[r²SCAN+SOC] LiNb4O6 [Pmmm]: density of states within about 0.4 eV of the Fermi energy = 0.246 states/eV per atom
[HSE06] Mg3In2SnO8 [Cm], neutral vacant O site (site 2 of 8), 28 atoms per supercell: computed maximum gap around the Fermi energy = 1.699 eV, computed energy separation between the highest filled and lowest empty states = 1.134 eV
[r2SCAN] CoPtNi2(110) surface [P4mm], 5.5 Å slab: computed bandgap energy = 0.00 eV
[HSE06] V3Cr2Ru(110) surface [P4/mmm], 8.2 Å slab (remark: doubtful: it includes the strain energy of another functional's geometry): specific surface energy = 3.44 J/m²
[PBEsol] Ge3C2 [I-4m2]: density of states within about 0.4 eV of the Fermi energy = 0.169 states/eV per atom
[r2SCAN] Ti4C2SSe [P-6m2], substitutional As on the S site, 1/4 substitution: density of states within about 0.4 eV of the Fermi energy = 0.304 states/eV per atom
[r2SCAN] Cs4Rb4TeSe3 [I4mm]: calculated density = 3.498 g/cm³, average nearest-neighbor distance ⟨d_NN⟩ = 3.580 angstrom, a = 8.380 angstrom, unit cell dimension c = 16.74 angstrom, average nearest-neighbor distance around Te (CN = 8) = 3.728 angstrom, average nearest-neighbor distance around Se (CN = 8) = 3.596 angstrom
[r2SCAN] YScN2 [R3m], O substituting for N (site 8 of 8), 1 in 24: computed maximum gap around the Fermi energy = 0.469 eV, computed energy separation between the highest filled and lowest empty states = 0.000 eV
[r2SCAN] CsSrSb [P4/nmm]: volume per atom = 48.4 Å³/atom
[mBEEF] Hf2TaSn2Se10 [C2/m]: density of states within about 0.4 eV of the Fermi energy = 0.173 states/eV per atom
[r2SCAN] Cd4HgS5(100) surface [Imm2], 8.3 Å slab: ionization potential (IP) = 6.16 eV
[r²SCAN+SOC] Nb5In2(100) surface [C2/m], 14.9 Å slab: E_vac − E_F = 3.70 eV